{"formula": "BaNiS2", "sg": "P4/nmm", "xc": "r2SCAN with spin–orbit coupling", "MAE/V [MJ/m³]": 0.10, "E_MAE [meV per magnetic atom]": 0.056}
{"formula": "TlIr(SO4)2", "sg": "P-3", "case": "193Ir Mössbauer spectrum", "xc": "r2SCAN", "Ir Mössbauer ΔEQ [mm/s]": -0.63, "Vzz(Ir) [×10²¹ V/m²]": -4.07, "η of the EFG at Ir": 0.00}
{"formula": "HgZrAs2O8", "sg": "C2/m", "xc": "r2SCAN", "Vzz(Hg) [×10²¹ V/m²]": -57.0, "η of the EFG at Hg": 0.08, "magnitude of CQ(Hg) [MHz]": 534, "max. NQR freq. (Hg) [MHz]": 267}
{"formula": "Zn3HgO4", "sg": "Pmn21", "xc": "HSE06 with spin–orbit coupling", "undoped electrical conductivity over relaxation time along the a axis at 600 K [×10¹⁸ per Ω m s]": 4.4e-05, "undoped electrical conductivity over relaxation time along the b axis at 600 K [×10¹⁸ per Ω m s]": 4e-05, "ratio of c-axis electrical conductivity to relaxation time at 600 K without doping [×10¹⁸ per Ω m s]": 4.1e-05}
{"formula": "Zn9PdMn2", "sg": "C2/m", "xc": "r2SCAN with spin–orbit coupling", "μ_orb of Mn (spins ∥ b) [μ_B]": 0.011, "orbital moment of Mn with magnetisation in the [1 0 0.94] direction [μ_B]": 0.008}
{"formula": "AgGaS2", "sg": "Pna21", "xc": "r2SCAN", "polaron effective mass mp* (holes) [mₑ]": 1.1}
{"formula": "ScTiCo4Al2", "sg": "P4/mmm", "xc": "r2SCAN with spin–orbit coupling", "μ_orb of Co (spins ∥ [1 −1 0]) [μ_B]": 0.036, "orbital moment μL of Co for spins parallel to the c axis [μ_B]": 0.036}
{"formula": "BiCoZr", "sg": "F-43m", "case": "tin-on-bismuth substitution", "xc": "HSE06", "(0/−1) acceptor level above the valence band [eV]": 0.48, "(0/−1) acceptor level below the conduction band [eV]": 0.83}
{"formula": "IrCa3SrO6", "sg": "C2", "xc": "r2SCAN", "absolute local spin moment on Ir including SOC [μ_B]": 0.14}
{"formula": "BaCr(BO3)2", "sg": "P-1", "xc": "r2SCAN+U shifted to the HSE06 gap", "direct-transition absorption coefficient α(589 nm) [per μm]": 14}
{"formula": "monoclinic ZrO2", "sg": "P21/c", "case": "Gd on Zr's site, in the growth that favours it most", "xc": "r2SCAN with HSE06 band edges", "E_f(q = -1, EF = E_VBM) [eV]": 2.80}
{"formula": "Mo5Bi14O36", "sg": "C2", "xc": "r2SCAN", "conduction-band Fröhlich electron–phonon coupling constant": 5.84}
{"formula": "GaSr4P", "sg": "Cmmm", "xc": "r2SCAN", "Vzz(P) [×10²¹ V/m²]": 0.72, "η of the EFG at P": 0.72}
{"formula": "Cu2Mg2Ba3P4", "sg": "P-3m1", "xc": "GW (G₀W₀@HSE06)", "theoretical energy gap [eV]": 1.01}
{"formula": "RbFeIO6", "sg": "P312", "xc": "HSE06", "theoretical smallest direct gap [eV]": 3.43, "theoretical band gap in the presence of spin-orbit coupling [eV]": 3.12}
{"formula": "Ir3Mg3Si8", "sg": "F-43m", "xc": "r2SCAN", "redness (a*)": 8}
{"formula": "Pnma Ca2GeO4(100) on I4/mmm Bi2O2Se(112)", "xc": "r2SCAN+rVV10 with HSE06 band edges", "conduction band offset ΔEc (positive if lower in the substrate) [eV]": 2.57}
{"formula": "Zn2Rh3Fe", "sg": "P4/mmm", "xc": "r2SCAN with spin–orbit coupling", "MAE/V [MJ/m³]": -0.54, "E_MAE [meV per magnetic atom]": -0.27}
{"formula": "Tm contact to AlN(10-10)", "xc": "r2SCAN", "interfacial energy γ [J m-2]": 0.64}
{"formula": "IrMnLaGe2", "sg": "I-4m2", "xc": "r2SCAN with spin–orbit coupling", "μ_orb of Mn (spins ∥ b) [μ_B]": 0.045, "μ_orb of Ir (spins ∥ b) [μ_B]": 0.008, "orbital moment of Mn with magnetisation in the [1 0 −0.01] direction [μ_B]": 0.053, "orbital moment of Ir with magnetisation in the [1 0 −0.01] direction [μ_B]": 0.006}
{"formula": "Ba5Ta2O11", "sg": "C2/c", "case": "hole-type charge carriers", "xc": "HSE06 with spin–orbit coupling", "absolute Seebeck coefficient S(T = 300 K) at doping level N = 1e+18 cm⁻³ [uV/K]": 660, "absolute Seebeck coefficient S(T = 300 K) at doping level N = 1e+19 cm⁻³ [uV/K]": 462, "absolute Seebeck coefficient S(T = 300 K) at doping level N = 1e+20 cm⁻³ [uV/K]": 264, "absolute Seebeck coefficient S(T = 300 K) at doping level N = 1e+21 cm⁻³ [uV/K]": 73}
{"formula": "SbTe", "sg": "P-3m1", "xc": "r2SCAN with spin–orbit coupling", "remark": "The undoped crystal's own electrons and holes change the coefficient by 10 μV/K or more up to 10¹⁹ per cm³ at 300 K, up to 10²⁰ at 600 K and up to 10²⁰ at 900 K, and the second set's often at heavier doping and lower temperature too. Those values hang on the overlap, and on giving electrons and holes the same relaxation time. r2SCAN can close a real gap. HSE06 gives these bands no gap", "a-axis Seebeck coefficient αa (undoped, T = 900 K) [uV/K]": 7, "intrinsic Seebeck coefficient along the c axis at room temperature [uV/K]": 135, "intrinsic Seebeck coefficient along the c axis at 600 K [uV/K]": 117}
{"formula": "RuMnCrSi", "sg": "I-4m2", "xc": "r2SCAN", "cell volume per atom [Å³/atom]": 13.0}
{"formula": "PtNi4", "sg": "Imma", "xc": "r2SCAN with spin–orbit coupling", "MAE/V [MJ/m³]": 0.84, "E_MAE [meV per magnetic atom]": 0.076, "magnetocrystalline anisotropy field μ₀H_A [T]": 3.0, "magnetic hardness parameter κ": 1.47, "theoretical limit of the magnetic energy product (BH)_max [kJ/m³]": 97}